Simulation summary

[r²SCAN] amorphous In-Ga oxide (In:Ga = 1:5), O atom (neighbours Ga at 1.85 Å (which has 4 O), Ga at 1.93 Å (5 O), Ga at 1.99 Å (5 O); 1.76 Å from the defect) at an O vacancy (charge +1; the missing O was bonded to 3 Ga; nearest metals Ga at 1.5 Å, Ga at 2.4 Å, Ga at 2.7 Å, Ga at 2.8 Å and Ga at 3.1 Å) (remark: a learned potential made the glass; it may ionize in a larger cell; this form is never the stable one in HSE06): s-projected atomic spin population (PAW sphere) = 0.007 electrons, p-orbital spin population in the atom's PAW sphere = 0.030 electrons
[r²SCAN] amorphous InGaZnO4 with a low mass density of 4.75 g cm⁻³, Ga atom (neighbours O at 1.84, 1.86, 1.91 and 1.94 Å; nearest metal Ga at 2.81 Å; 3.99 Å from the defect) at an O vacancy (charge +1; the missing O was bonded to 1 Ga and 2 Zn; nearest metals Ga at 1.8 Å, Zn at 2.6 Å, Zn at 2.8 Å, In at 3.0 Å and Ga at 3.7 Å) (remark: a learned potential made the glass; this form is never the stable one in HSE06): s-projected atomic spin population (PAW sphere) = 0.002 electrons, p-orbital spin population in the atom's PAW sphere = -0.001 electrons, d-projected spin population within the atomic PAW sphere = 0.002 electrons